Simulation summary

In₇Te₁₀ [R32]
functional: HSE06 hybrid DFT
electron complexity factor (HSE06): 1.1
m_e* (HSE06, lightest direction): 0.39 mₑ
maximum eigenvalue of the electron effective mass tensor at the HSE06 level: 0.44 mₑ
min[E_CB2(k) − E_CB1(k)] for k near the CBM (HSE06): 0.05 eV
assured N_v*K* for electrons (HSE06): 1
assured m*_DOS,e (HSE06): 0.37 mₑ